trigonal GaAlN2 in P3m1, trigonal
functional: PBE
volume: 11.2 Å³ per atom